DFT results

Na3Mg2MoO6 in C2/m; r²SCAN+U; largest sphere-integrated spin magnetic moment: 0.54 Bohr magnetons
K2PbMnBr6 in R-3; r²SCAN+U+rVV10; largest sphere-integrated spin magnetic moment: 4.55 Bohr magnetons